- cubic diamond (C), substitutional Zn (Zn(C)), charge state -2: PBEsol (partly with r2SCAN force constants) + T-matrix (remark: not checked against measurements; from a small supercell, whose images affect the defect strongly) resonant frequency of phonon–defect scattering 7.9 THz
- 4H-SiC, Zr incorporated on the Si sublattice (Zr(Si)), polytype 4H, cubic (k) Si lattice site, charge state 0: HSE06 (partly with r2SCAN force constants) + T-matrix (remark: not checked against measurements; from a small supercell, whose images affect the defect strongly) resonant frequency of phonon–defect scattering 4.2 THz